r²SCAN+rVV10 run on potassium hexachlorotantalate(V) (KTaCl6) (C2/c, no. 15) finished: bulk elastic modulus = 17 GPa